First-principles data

Calculations on Y4HfN5 (#166) (ion: N, by: vacancy, directions: 1) with a learned potential (on structures that it relaxed and DFT didn't) yield a diffusion barrier of nitrogen vacancies along the easiest route, computed with a machine-learning force field (MLFF) of 3.46 eV.